First-principles data

- amorphous In-Ga oxide (In:Ga = 1:2), O atom (bonded to 1 In and 2 Ga; 3.03 Å from the defect) at an O vacancy with one H 3.4 Å away (charge +1; as H on metal; the missing O was bonded to 1 In and 3 Ga; the metals nearest to the vacant site are Ga at 1.8 Å, Ga at 2.0 Å, Ga at 2.2 Å, In at 2.7 Å and Ga at 3.3 Å): HSE06 on r2SCAN geometries (remark: such values missed their lab check; a learned potential made the glass) ¹⁷O quadrupole coupling C_Q (eQV_zz/h) 5.45 MHz
- amorphous In-Ga-O with In:Ga = 1:5, O atom (bonded to 3 Ga; 3.06 Å from the defect) at an O vacancy holding one H (charge +1; as H on metal; the missing O was bonded to 3 Ga; nearest metals Ga at 1.9 Å, Ga at 2.1 Å, Ga at 2.4 Å, Ga at 3.4 Å and Ga at 3.6 Å): LAK on r2SCAN geometries (remark: such values missed their lab check; a learned potential made the glass; includes a lasting rearrangement of the glass) ¹⁷O quadrupole coupling C_Q (eQV_zz/h) 6.08 MHz
- amorphous In-Ga oxide (In:Ga = 2:1), O atom (bonded to 2 In and 1 Ga at 1.90 to 2.22 Å), defect-free, quenched sample 8: HSE06 on r2SCAN geometries (remark: such values missed their lab check; a learned potential made the glass) ¹⁷O quadrupole coupling C_Q (eQV_zz/h) 2.88 MHz
- amorphous Ga-Zn-O with Ga:Zn = 5:1, O atom (bonded to 2 Ga and 1 Zn; 3.77 Å from the defect) at interstitial H (charge +1; as a hydroxyl; nearest metals Ga at 2.5 Å, Ga at 2.5 Å, Ga at 2.8 Å, Zn at 3.1 Å and Zn at 3.3 Å): r²SCAN (remark: such values missed their lab check; a learned potential made the glass) ¹⁷O quadrupole coupling C_Q (eQV_zz/h) 6.01 MHz, electric-field-gradient (EFG) asymmetry η 0.72
- amorphous Ga-Zn oxide (Ga:Zn = 2:1), O atom (bonded to 3 Ga; 2.49 Å from the defect) at an O vacancy with one H 2.0 Å away (charge -1; as H on metal; the missing O was bonded to 2 Ga and 2 Zn; the metals nearest to the vacant site are Ga at 1.5 Å, Zn at 1.6 Å, Ga at 2.0 Å, Zn at 2.7 Å and Zn at 2.8 Å): LAK on r2SCAN geometries (remark: such values missed their lab check; a learned potential made the glass; metals trap two of the electrons; the sign means little, as η is near 1) ¹⁷O quadrupole coupling C_Q (eQV_zz/h) -5.80 MHz
- amorphous In-Zn-O with In:Zn = 2:1, O atom (bonded to 3 In; 3.96 Å from the defect) at an O vacancy with one H 4.4 Å away (charge -1; as H on metal; the missing O was bonded to 2 In and 2 Zn; the metals nearest to the vacant site are In at 1.8 Å, In at 2.0 Å, Zn at 2.2 Å, Zn at 3.2 Å and In at 3.5 Å): HSE06 on r2SCAN geometries (remark: such values missed their lab check; a learned potential made the glass; the structure isn't a minimum in HSE06; it may ionize in a larger cell; metals trap two of the electrons, and in HSE06 such forms are almost never as stable as charge +1) ¹⁷O quadrupole coupling C_Q (eQV_zz/h) 4.53 MHz
- amorphous Ga<sub>2</sub>O<sub>3</sub>, O atom (bonded to 3 Ga; 3.43 Å from the defect) at an O vacancy holding two H (charge +2; as one H on metal and a hydroxyl; the missing O was bonded to 3 Ga; nearest metals Ga at 1.9 Å, Ga at 2.3 Å, Ga at 2.5 Å, Ga at 2.7 Å and Ga at 2.9 Å): HSE06 on r2SCAN geometries (remark: such values missed their lab check; a learned potential made the glass) ¹⁷O quadrupole coupling C_Q (eQV_zz/h) 5.49 MHz
- amorphous In-Ga-Zn oxide (In:Ga:Zn = 2:1:3), O atom (bonded to 1 In and 3 Zn; 2.74 Å from the defect) at interstitial H (charge -1; as H on metal; nearest metals Ga at 1.6 Å, In at 1.9 Å, Zn at 2.7 Å, Zn at 3.0 Å and Ga at 3.2 Å): r²SCAN (remark: such values missed their lab check; a learned potential made the glass; usually not the lowest form at this charge) ¹⁷O quadrupole coupling C_Q (eQV_zz/h) 2.20 MHz, electric-field-gradient (EFG) asymmetry η 0.77
- amorphous In-Zn-O with In:Zn = 1:2, O atom (bonded to 2 In and 2 Zn at 1.98 to 2.24 Å), defect-free, quenched sample 7: HSE06 on r2SCAN geometries (remark: such values missed their lab check; a learned potential made the glass) ¹⁷O quadrupole coupling C_Q (eQV_zz/h) -3.14 MHz
- a-InGaZnO (In:Ga:Zn = 4:1:1), O atom (bonded to 2 In and 1 Ga; 3.11 Å from the defect) at interstitial H (charge -1; as a hydroxyl; nearest metals Zn at 2.4 Å, In at 2.7 Å, In at 3.1 Å, Ga at 3.1 Å and Ga at 3.2 Å): r²SCAN (remark: such values missed their lab check; a learned potential made the glass; it may ionize in a larger cell; metals trap two of the electrons, and in HSE06 such forms are almost never as stable as charge +1; includes a lasting rearrangement of the glass) ¹⁷O quadrupole coupling C_Q (eQV_zz/h) 5.10 MHz, electric-field-gradient (EFG) asymmetry η 0.15
- a-InGaZnO (In:Ga:Zn = 3:2:1), O atom (bonded to 2 In and 1 Zn at 1.94 to 2.08 Å), defect-free, quenched sample 4: HSE06 on r2SCAN geometries (remark: such values missed their lab check; a learned potential made the glass) ¹⁷O quadrupole coupling C_Q (eQV_zz/h) 6.03 MHz
- a-InGaZnO (In:Ga:Zn = 1:4:1), O atom (bonded to 3 Ga; 3.77 Å from the defect) at interstitial H (charge +1; as a hydroxyl; nearest metals Ga at 2.4 Å, In at 2.8 Å, Ga at 2.8 Å, Ga at 3.0 Å and In at 3.1 Å): r²SCAN (remark: such values missed their lab check; a learned potential made the glass) ¹⁷O quadrupole coupling C_Q (eQV_zz/h) 5.00 MHz, electric-field-gradient (EFG) asymmetry η 0.53